Simulation summary

m-phase ZrO2 (P21/c) containing zinc at 6.25% and molybdenum at 6.25% of all cations (zero stress, one Zr28Zn2Mo2O64 special quasirandom structure (SQS)) was studied in r2SCAN+rVV10, where its mean BEC of Zn equals 2.58 e, its mean BEC of Zr equals 5.36 e, its mean BEC of Mo equals 6.59 e and its mean BEC of O equals -2.63 e.